r²SCAN+U gives InNpSnCl6 (P-31c) a magnetic moment of 0.44 μB per atom.

DFT-r2SCAN predicts that SrSiF6 (strontium fluorosilicate) (No. 166) has a hole mass (in the ab plane) of 2.2 m_e and a hole mass (along c) of 7.9 m_e.

DFT-r2SCAN predicts that CoCuSb2 (No. 164) has a colour CIELAB (L*) of 78, a colour CIELAB (a*) of 4, a colour CIELAB (b*) of 5 and a colour CIELAB (C*) of 6.

r²SCAN+rVV10 shifted to the HSE06 gap gives RbCmTe4 (No. 125) a refractive index at long wavelengths of 3.07, an electronic permittivity of 9.40, a refractive index at 589 nm of 3.81, a birefringence at long wavelengths of 0.909, a birefringence at 589 nm of 1.805 and an onset of direct absorption at 1 per μm of 1.65 eV.

r²SCAN+rVV10 gives CoCrTe2 (No. 14) a volume of 23.9 Å³ per atom.

r²SCAN+rVV10 gives Rb2MnSe2 (No. 72) an elastic constant (C44) of 3.6 GPa, an elastic constant (C55) of 11.5 GPa and an elastic constant (C66) of 5.8 GPa.

DFT-r2SCAN gives the 99Ru nuclear gamma resonance (NGR) spectrum of Ta3RuAl2C (No. 227) an isomer shift against Ru metal (Ru) of -0.08 mm/s, a quadrupole coupling (Ru) of -0.29 mm/s, a field gradient Vzz (Ru) of -3.75 ×10²¹ V/m² and a field gradient's asymmetry (Ru) of 0.00.

DFT-r2SCAN predicts that Mg7ZnIn12 (No. 2) has a mean Bader charge (Mg) of 1.44 e, a mean Bader charge (Zn) of -2.46 e and a mean Bader charge (In) of -0.64 e.